First-principles data

According to HSE06 on r2SCAN+rVV10 geometries, the 8-formula-unit anatase TiO2 supercell with 4 Te substituted for Ti (SQS, no configurational averaging, zero stress, space group: P1) (remark: not checked against measurements; the anatase cell is partly reconstructed; functionals give different forms of the anatase cell) has a calculated band gap of 3.8 eV.
According to GGA-PBEsol, monoclinic (P21/c) HfO2 with Ca on 3.12% of the cation sites and Nb on 6.25% of the cation sites (stress-free, one quasi-random Hf29Nb2CaO64 cell) (remark: not checked against measurements) has a calculated band gap (counting any defect levels) of 3.0 eV.